Simulation summary

a-Ta0.88Zr0.12O2.44 by r²SCAN (remark: a learned potential made the glass) -> static dielectric constant 19.370
a-Si0.66Sr0.26B0.08OxNy (N/(N+O) = 0.47) by r²SCAN (remark: a learned potential made the glass) -> static dielectric constant 8.227
a-Ge27S30Se28Te15 by r²SCAN (remark: a learned potential made the glass) -> static dielectric constant 8.040
a-Hf0.5Ti0.5O2 by r²SCAN (remark: a learned potential made the glass) -> static dielectric constant 24.499
amorphous Sb36Ge24Te26S14 by r²SCAN (remark: a learned potential made the glass) -> static dielectric constant 27.993
a-Si0.79B0.21OxNy (N/(N+O) = 0.22) by r²SCAN (remark: a learned potential made the glass) -> static dielectric constant 4.407
a-Zn0.46Ga0.34Hf0.2O1.37 by r²SCAN (remark: a learned potential made the glass) -> static dielectric constant 12.926
a-La0.5Nb0.25Ta0.25O2 by r²SCAN (remark: a learned potential made the glass) -> static dielectric constant 20.608